crystal, symmetry, case, functional, remark, result
(001) Sr3GaGe3 surface, "Imm2, #44", -, r2SCAN meta-GGA, "on the first side of (001), O next to Sr, H to Ge and Sr", barrier to splitting adsorbed H2O in r2SCAN 0.15 eV; transition-state energy for splitting H2O in r2SCAN -0.653 eV; energy of H2O's fragments side by side in r2SCAN -1.54 eV
Hf2S, C2/m, (001) surface, r2SCAN meta-GGA, "on (001), next to Hf", barrier to splitting adsorbed H2O in r2SCAN 0.34 eV; energy of H2O's fragments side by side in r2SCAN -2.99 eV; transition-state energy for splitting H2O in r2SCAN -0.476 eV
(151) Sr3Rh2Sn7 surface, "Cmmm, #65", -, r2SCAN meta-GGA, "on (151), O next to Sr, H to Rh and Sr", barrier to splitting adsorbed H2O in r2SCAN 0.63 eV; transition-state energy for splitting H2O in r2SCAN -0.179 eV
(24-1) Hf4C3 surface, "C2/c, #15", -, r2SCAN meta-GGA, "on (24−1), O next to Hf, H to C and Hf", barrier to splitting adsorbed H2O in r2SCAN 0.21 eV; transition-state energy for splitting H2O in r2SCAN -0.674 eV
Ni5Pd7, C2/m, (001) surface, r2SCAN meta-GGA, "on the second side of (001), O next to Ni and Pd, H to Pd", barrier to splitting adsorbed H2O in r2SCAN 0.84 eV; barrier to splitting gaseous H2O in r2SCAN 0.30 eV; transition-state energy for splitting H2O in r2SCAN 0.305 eV
(110) TiNi4Ga3 surface, "Im-3m, #229", -, r2SCAN meta-GGA, "on the TiNi2Ga side of (110), O next to Ti, H to Ni and Ti", barrier to splitting adsorbed H2O in r2SCAN 0.37 eV; transition-state energy for splitting H2O in r2SCAN -0.686 eV; energy of H2O's fragments side by side in r2SCAN -1.75 eV
(10-12) La3Te2S surface, "P-3m1, #164", -, r2SCAN meta-GGA, "on (10−12), O next to La, H to S", barrier to splitting adsorbed H2O in r2SCAN 0.82 eV; barrier to splitting gaseous H2O in r2SCAN 0.12 eV; energy of H2O's fragments side by side in r2SCAN 0.11 eV; transition-state energy for splitting H2O in r2SCAN 0.12 eV
(311) TiSi2-type titanium digermanide surface, -, -, r2SCAN meta-GGA, "on (311), O next to Ti, H to Ge and Ti", barrier to splitting adsorbed H2O in r2SCAN 0.55 eV; transition-state energy for splitting H2O in r2SCAN -0.495 eV
Ni4Sn3Si, P21/m, (001) surface, r2SCAN meta-GGA, "on (001), nearest to Sn", barrier to splitting adsorbed H2O in r2SCAN 1.20 eV; barrier to splitting gaseous H2O in r2SCAN 0.76 eV; energy of H2O's fragments side by side in r2SCAN -0.09 eV; transition-state energy for splitting H2O in r2SCAN 0.755 eV
δ-NiIn, Pm-3m, (110) surface, r2SCAN meta-GGA, "on (110), O next to In, H to Ni", barrier to splitting adsorbed H2O in r2SCAN 1.06 eV; barrier to splitting gaseous H2O in r2SCAN 0.82 eV; transition-state energy for splitting H2O in r2SCAN 0.815 eV
Sc2Co3Ru, P63/mmc, (0001) surface, r2SCAN meta-GGA, "on (0001), O next to Sc, H to Ru and Sc", barrier to splitting adsorbed H2O in r2SCAN 0.30 eV; transition-state energy for splitting H2O in r2SCAN -0.729 eV
(0001) Hf3Co8Ga surface, "R-3m, #166", -, r2SCAN meta-GGA, "on the Hf side of (0001), O next to Hf, H to Co and Hf", barrier to splitting adsorbed H2O in r2SCAN 0.26 eV; energy of H2O's fragments side by side in r2SCAN -2.52 eV